Computed values

According to HSE06-D3(BJ) on r2SCAN+rVV10 geometries, a ZrS$_2$-supported PtSSe layer (S-Pt-Se bottom to top) under the AbC AcB → AbC BaC sliding transition (atomic planes listed from the bottom, A/B/C for anions, layers strained to share one in-plane unit cell) (remark: not checked against measurements) has a change in the electrostatic potential step (top vacuum minus bottom vacuum) of -99.4 mV and a switchable 2D polarization (half the absolute change in out-of-plane dipole moment per unit area) of 0.440 pC/m.
At the HSE06-D3(BJ) on r2SCAN+rVV10 geometries level, an antiparallel bilayer of CdI2-type ZnCl2 on HfS2 sliding from AbC AcB to AbC BaC stacking (atomic planes listed from the bottom, A/B/C for anions, layers strained to share one in-plane unit cell) (remark: not checked against measurements) shows a change in the electrostatic potential step (top vacuum minus bottom vacuum) of -15.9 mV and a switchable 2D polarization (half the absolute change in out-of-plane dipole moment per unit area) of 0.071 pC/m.